Simulation summary

1. orthorhombic AuIn2Yb (space group Cmcm): r2SCAN unscreened plasma energy of free electrons 3.54 eV, least unscreened plasma energy over polarisations 3.06 eV, lowest plasmon 12.16 eV, plasmonic quality −ε1/ε2 at 633 nm 0.11, sunlight absorbed by an opaque piece 38 %, daylight through a 10 nm film 18 %
2. rhombohedral AsCaClEu (space group R3m): r²SCAN+rVV10 nearest neighbours (Ca–As) 2.88 Å, nearest neighbours (Eu–As) 2.96 Å, nearest neighbours (Ca–Cl) 3.07 Å
3. monoclinic C12H7CuN6O2 (space group P21): r²SCAN+rVV10 shear modulus 6.8 GPa, Young's modulus 18.0 GPa, Poisson ratio 0.32, density 1.73 g/cm³, hydrostatic bulk modulus 15.9 GPa, universal anisotropy index 3.2
4. tetragonal GaO6TiV (space group P42nm): r²SCAN + spin-orbit coupling r2SCAN gap with the coupling 1.31 eV